[r2SCAN+rVV10] amorphous SiO2 with one OH group to six Si (modelled as Si36O75H6), one NH3 molecule, at one cell's lowest site, centred 2.25 Å from the nearest atom of the undisturbed glass, closest contact N to H 1.60 Å, at rest (remark: the glass is a bond-switching model): 7th highest harmonic eigenfrequency of the guest with the glass immobilised = 520 cm-1, 8th highest harmonic eigenfrequency of the guest with the glass immobilised = 460 cm-1, 9th highest harmonic eigenfrequency of the guest with the glass immobilised = 260 cm-1, 10th highest harmonic eigenfrequency of the guest with the glass immobilised = 160 cm-1, 11th highest harmonic eigenfrequency of the guest with the glass immobilised = 110 cm-1, 12th highest harmonic eigenfrequency of the guest with the glass immobilised = 80 cm-1
[r2SCAN+rVV10] carbon-doped oxide (SiCOH) with one CH3 for every three Si (amorphous Si30C10O55H30 model), one Ne atom, most favorable site in one cell, center to nearest glass atom 2.94 Å before insertion, shortest contact after insertion 2.95 Å for Ne–H, no thermal motion (remark: the glass is a bond-switching model): harmonic wavenumber ν̃ of the highest-frequency guest mode in a rigid glass matrix = 70 cm-1, harmonic vibrational frequency of the guest's 2nd highest mode with the glass atoms frozen = 50 cm-1, 3rd highest guest harmonic frequency in the frozen-host approximation = 40 cm-1
[r2SCAN+rVV10] hydrogenated amorphous silicon, with 10% H (modelled as H12Si108), one Ar atom, at one cell's lowest site, centred 2.83 Å from the nearest atom of the undisturbed glass, closest contact Ar to Si 2.98 Å, at rest (remark: a learned potential made the glass): harmonic wavenumber ν̃ of the highest-frequency guest mode in a rigid glass matrix = 190 cm-1, harmonic vibrational frequency of the guest's 2nd highest mode with the glass atoms frozen = 130 cm-1, 3rd highest guest harmonic frequency in the frozen-host approximation = 70 cm-1
[r2SCAN+rVV10] amorphous-phase SiO2, one NH3 molecule, most favorable site in one cell, center to nearest glass atom 2.48 Å before insertion, shortest contact after insertion 2.02 Å for N–Si, no thermal motion (remark: a learned potential made the glass): 7th highest harmonic eigenfrequency of the guest with the glass immobilised = 770 cm-1, 8th highest harmonic eigenfrequency of the guest with the glass immobilised = 750 cm-1, 9th highest harmonic eigenfrequency of the guest with the glass immobilised = 370 cm-1, 10th highest harmonic eigenfrequency of the guest with the glass immobilised = 230 cm-1, 11th highest harmonic eigenfrequency of the guest with the glass immobilised = 190 cm-1, 12th highest harmonic eigenfrequency of the guest with the glass immobilised = 180 cm-1
[r2SCAN+rVV10] amorphous-phase GeS2, one He atom, single-cell bottleneck, center-to-nearest-atom distance 2.38 Å in the pristine glass, closest approach 2.63 Å between He and S, evaluated at the transition state (remark: a learned potential made the glass; a lower path may be missing): harmonic wavenumber ν̃ of the highest-frequency guest mode in a rigid glass matrix = 370 cm-1, harmonic vibrational frequency of the guest's 2nd highest mode with the glass atoms frozen = 140 cm-1
[r2SCAN+rVV10] amorphous-phase TiO2, one Ar atom, most favorable site in one cell, center to nearest glass atom 2.5 Å before insertion, shortest contact after insertion 2.78 Å for Ar–O, no thermal motion (remark: a learned potential made the glass): harmonic wavenumber ν̃ of the highest-frequency guest mode in a rigid glass matrix = 180 cm-1, harmonic vibrational frequency of the guest's 2nd highest mode with the glass atoms frozen = 160 cm-1, 3rd highest guest harmonic frequency in the frozen-host approximation = 60 cm-1
[r2SCAN+rVV10] amorphous sp²-bonded BN, one HF molecule, at one cell's lowest site, centred 2.66 Å from the nearest atom of the undisturbed glass, closest contact H to N 1.68 Å, at rest (remark: the glass is a bond-switching model; for the intact gas, which may also react with the glass): harmonic wavenumber ν̃ of the highest-frequency guest mode in a rigid glass matrix = 3000 cm-1, harmonic vibrational frequency of the guest's 2nd highest mode with the glass atoms frozen = 940 cm-1, 3rd highest guest harmonic frequency in the frozen-host approximation = 880 cm-1, 4th highest harmonic eigenfrequency of the guest with the glass immobilised = 200 cm-1, 5th highest harmonic eigenfrequency of the guest with the glass immobilised = 110 cm-1, 6th highest harmonic eigenfrequency of the guest with the glass immobilised = 50 cm-1
[r2SCAN+rVV10] fluorosilicate glass (SiOF) with 7% F (modelled as Si36F8O68), one Ar atom, at one cell's bottleneck, in a ring of 8 Si and 8 O atoms, centred 1.76 Å from the nearest atom of the undisturbed glass, closest contact Ar to F 2.62 Å, at the transition state (remark: the glass is a bond-switching model): harmonic wavenumber ν̃ of the highest-frequency guest mode in a rigid glass matrix = 200 cm-1, harmonic vibrational frequency of the guest's 2nd highest mode with the glass atoms frozen = 150 cm-1
[r2SCAN+rVV10] a-C:H with 36 at.% H (modeled as C96H54), one He atom, single-cell bottleneck, center-to-nearest-atom distance 1.75 Å in the pristine glass, closest approach 1.84 Å between He and H, evaluated at the transition state (remark: the glass is a bond-switching model): harmonic wavenumber ν̃ of the highest-frequency guest mode in a rigid glass matrix = 470 cm-1, harmonic vibrational frequency of the guest's 2nd highest mode with the glass atoms frozen = 190 cm-1
[r2SCAN+rVV10] SiBCN (amorphous, 8 at% H, model formula Si28B24N54C8H10), one CO molecule, transition state of the bottleneck hop in one glass model, through a ring of 8 Si, 3 B and 11 N, centred 2 Å from the closest atom of the undistorted host, tightest contact 2.20 Å from guest O to host H (remark: the glass is a bond-switching model; for the intact gas, which may also react with the glass): harmonic wavenumber ν̃ of the highest-frequency guest mode in a rigid glass matrix = 2140 cm-1, harmonic vibrational frequency of the guest's 2nd highest mode with the glass atoms frozen = 330 cm-1, 3rd highest guest harmonic frequency in the frozen-host approximation = 230 cm-1, 4th highest harmonic eigenfrequency of the guest with the glass immobilised = 200 cm-1, 5th highest harmonic eigenfrequency of the guest with the glass immobilised = 170 cm-1
[r2SCAN+rVV10] hydrogenated amorphous silicon nitride (SiN:H) with 20% H (modelled as Si44N62H26), one Kr atom, at one cell's lowest site, centred 2.78 Å from the nearest atom of the undisturbed glass, closest contact Kr to H 2.79 Å, at rest (remark: the glass is a bond-switching model): harmonic wavenumber ν̃ of the highest-frequency guest mode in a rigid glass matrix = 50 cm-1, harmonic vibrational frequency of the guest's 2nd highest mode with the glass atoms frozen = 30 cm-1, 3rd highest guest harmonic frequency in the frozen-host approximation = 20 cm-1
[r2SCAN+rVV10] carbon-doped oxide (SiCOH) with one CH3 per Si (amorphous Si22C22O33H66 model), one N2 molecule, single-cell bottleneck, center-to-nearest-atom distance 1.94 Å in the pristine glass, closest approach 2.44 Å between N and H, evaluated at the transition state (remark: the glass is a bond-switching model; what the saddle joins is unconfirmed; a lower path may be missing; the top is approximate, as no saddle converged): harmonic wavenumber ν̃ of the highest-frequency guest mode in a rigid glass matrix = 2490 cm-1, harmonic vibrational frequency of the guest's 2nd highest mode with the glass atoms frozen = 160 cm-1, 3rd highest guest harmonic frequency in the frozen-host approximation = 150 cm-1, 4th highest harmonic eigenfrequency of the guest with the glass immobilised = 130 cm-1, 5th highest harmonic eigenfrequency of the guest with the glass immobilised = 120 cm-1